Calculations on Ta3Sn in Fm-3m with r²SCAN yield a net magnetization of 0.00 μ_B/atom.

Calculations on Rb2MoF8 in Pnma with r²SCAN+rVV10 yield a position of the strongest Raman peak above 50 cm⁻¹ of 632 cm⁻¹, a Raman efficiency of the most intense line above 50 cm⁻¹ of 97.1 10⁻⁹ per cm and steradian, a Raman efficiency summed over all non-longitudinal modes above 50 cm⁻¹ of 219.3 10⁻⁹ per cm and steradian, a fraction of the total integrated Raman intensity in the strongest peak of 44 % and a highest zone-centre vibrational wavenumber excluding the longitudinal-optical (LO) shift of 635 cm⁻¹.

Calculations on ScGaN2 in Pna2_1 (start: r²SCAN) with GW (G0W0 from r²SCAN) yield a theoretical band-gap energy of 4.56 eV.

Calculations on BaLaAgTe3 in Cmcm with r²SCAN yield a ΔEf of -1.57 eV/atom.

With r²SCAN, we obtain for Sc6SbSe5 in C2/m a V/N of 21.2 Å^3/atom.

With r²SCAN, we obtain for the TaNb3C4 (010) surface in Cmmm a surface energy of 1.54 J/m2.

With OFR2, we obtain for Zr3C2 in R-3m a theoretical density of 6.36 g cm⁻³ and a DOS at EF of 0.37 per eV per atom.

Calculations on Sr24Nb15O60(SeO4) in R3m with r²SCAN (remark: the magnetic order is undecided) yield a highest magnetic moment on any atom of 0.22 μB and a saturation magnetic polarisation Js of 0.01 T.